First-principles data

crystal & symmetry & system & theory & remark & result \\
\hline
cubic Y2O3 & Ia-3 & Fe on Y's site, on the 8a site with 6 O neighbours at a mean 2.28 Å & HSE06 & this method missed its lab check on levels & ZPL (h⁺ capture at q = -1) 3.30 eV; lattice reorganization energy λ (h⁺ capture, initial q = -1) 1.24 eV; mean phonon energy E$_{ph}$ for capture of a hole by the -1 charge state 56 meV; lower-bound Huang-Rhys factor for capture of a hole by the defect with charge -1 22.2; classical nonradiative hole-trapping barrier (defect charge -1 before capture) 0.86 eV; peak emission energy E$_{em}$ for hole capture at charge -1 (if radiative) 2.06 eV \\
α-BeO & - & Ag interstitial & HSE06 & a lower state may be missing; the guest may have taken a host atom's site; the carriers may be the host's own; this method missed its lab check on levels & ZPL (h⁺ capture at q = 0) 6.50 eV; lattice reorganization energy λ (h⁺ capture, initial q = 0) 1.24 eV; peak emission energy E$_{em}$ for hole capture at charge 0 (if radiative) 5.26 eV; spectral width of the emission at T = 300 K (h⁺ capture, initial q = 0) 0.85 eV \\
B1 PbS & - & B dopant on a S site & r²SCAN+rVV10 with HSE06 band edges & this method missed its lab check on levels & zero-phonon line (ZPL) for electron capture at q = -2 0.50 eV; Franck–Condon relaxation energy on electron trapping by the -2 charge state 0.18 eV; average vibrational quantum for electron capture by a centre of charge -2 16 meV; lower bound on the electron–phonon coupling strength (Huang–Rhys S) for electron capture at defect charge -2 10.7; classical barrier for electron capture by multiphonon emission at a center of charge -2 0.15 eV; free-to-bound emission linewidth at 300 K (electron capture in charge state -2) 0.23 eV \\
ordered In$_{0.25}$Al$_{0.75}$As & #215 & Nb dopant on an Al site, alloy with an ordered atomic arrangement & HSE06 & - & zero-phonon line (ZPL) for electron capture at q = +1 1.43 eV; Franck–Condon relaxation energy on electron trapping by the +1 charge state 0.15 eV; average vibrational quantum for electron capture by a centre of charge +1 29 meV; lower bound on the electron–phonon coupling strength (Huang–Rhys S) for electron capture at defect charge +1 5.2; classical barrier for electron capture by multiphonon emission at a center of charge +1 2.72 eV; peak photon energy emitted if electron capture by the +1 charge state is radiative 1.28 eV \\
α-GeSe & - & Ru interstitial & DD-RSH-CAM & a lower state may be missing; a charge may not be stable; this method missed its lab check on levels & ZPL (h⁺ capture at q = 0) 0.66 eV; lattice reorganization energy λ (h⁺ capture, initial q = 0) 0.29 eV; mean phonon energy E$_{ph}$ for capture of a hole by the 0 charge state 16 meV; lower-bound Huang-Rhys factor for capture of a hole by the defect with charge 0 17.8; classical nonradiative hole-trapping barrier (defect charge 0 before capture) 0.11 eV; peak emission energy E$_{em}$ for hole capture at charge 0 (if radiative) 0.37 eV \\
Al$_7$BN$_8$ & #8 & Ta interstitial, alloy with an ordered atomic arrangement & HSE06 & a lower state may be missing; the guest may have taken a host atom's site; this method missed its lab check on levels & ZPL (h⁺ capture at q = +2) 2.57 eV; lattice reorganization energy λ (h⁺ capture, initial q = +2) 0.69 eV; mean phonon energy E$_{ph}$ for capture of a hole by the +2 charge state 90 meV; lower-bound Huang-Rhys factor for capture of a hole by the defect with charge +2 7.7; classical nonradiative hole-trapping barrier (defect charge +2 before capture) 1.28 eV; peak emission energy E$_{em}$ for hole capture at charge +2 (if radiative) 1.88 eV \\
3R-MoS2 & R3m & Li on Mo's site & HSE06 & - & ZPL (h⁺ capture at q = -2) 0.73 eV; lattice reorganization energy λ (h⁺ capture, initial q = -2) 0.03 eV; peak emission energy E$_{em}$ for hole capture at charge -2 (if radiative) 0.70 eV; spectral width of the emission at T = 300 K (h⁺ capture, initial q = -2) 0.09 eV \\
ordered AlSb$_{0.75}$As$_{0.25}$ & #215 & Nb dopant on an Al site, alloy with an ordered atomic arrangement & HSE06 & - & zero-phonon line (ZPL) for electron capture at q = +1 1.25 eV; Franck–Condon relaxation energy on electron trapping by the +1 charge state 0.10 eV; peak photon energy emitted if electron capture by the +1 charge state is radiative 1.15 eV; free-to-bound emission linewidth at 300 K (electron capture in charge state +1) 0.17 eV \\